Simulation summary

r²SCAN gives the Mössbauer signal from 193Ir nuclei in ScIr₂Ga [P4/mmm, no. 123] an Ir Mössbauer isomer shift with respect to iridium metal of -0.19 mm/s. r2SCAN+rVV10 predicts that TlCa₃I₈ [R3̄m, no. 166] has an E_f of -1.47 eV per atom.